Calculated properties

crystal; symmetry; case; functional; remark; result
4H-silicon carbide; -; defect pair of an O interstitial and substitutional As on the Si site, ground-state structure at each charge state q; DFT (r2SCAN); not checked against measurements; "relaxation volume of the defect with charge -1, electron chemical potential at the VBM 12.0 Å³; relaxation volume in charge state -1 with the Fermi level at the conduction band minimum 11.6 Å³; linear strain dependence of the formation energy under in-plane biaxial tension on (001), defect charge -1, Fermi level pinned at the valence band edge -253 meV/%; lowest slope of formation energy vs. tensile strain among defect orientations, uniaxial stress along [100], charge -1, Fermi level at the valence band maximum -105 meV/%; maximum strain derivative of the defect formation energy over orientations, uniaxial tension along [100], charge state -1, Fermi level at the VBM -93 meV/%"
RhAl; Pm-3m; Co on Rh's site; DFT (r2SCAN); it's magnetic in only some functionals; "relaxation volume in a 216-site supercell -2.6 Å³; d_min(defect–Al) 2.53 angstrom; Q_Bader(Co), defect atom -1.30 e; m_loc(Co defect), sign relative to the total moment of the cell 1.14 Bohr magnetons"
titanium disilicide; Cmcm; B interstitial; DFT (r2SCAN); -; "relaxation volume in a 216-site supercell 12.8 Å³; d_min(defect–Si) 1.93 angstrom; Q_Bader(B), defect atom -2.35 e"
zinc oxide; -; substitutional Cu on the Zn site, ground-state structure at each charge state q; DFT (r2SCAN); not checked against measurements; "relaxation volume in charge state 0 -0.3 Å³; dE_f/dε for biaxial strain in the (001) plane, tension positive, q = 0 -19 meV/%; slope of defect formation energy vs. axial tensile strain, uniaxial stress in the [100] direction, q = 0 -5 meV/%"